Calculated properties

RPBE//r2SCAN+rVV10 predicts that the removal of one surface atom as TiCl4(g) on TiN(111), with a full layer of O in the places of the next N, after adsorbing 9.7 Cl per nm² (0.93 nm² cell) (remark: not checked against measurements; a rebuilt layer, which a real surface needn't reach; an upper bound) has an energy of removal at the most favourable site found, using surface ligands where any are needed of 1.82 eV.